Calculated properties

| Crystal | Symmetry | Functional | Bulk modulus [GPa] |
|---|---|---|---|
| InYAl2N4 | I-4 | PET-MAD-S 1.6 (machine-learned potential) | 157 |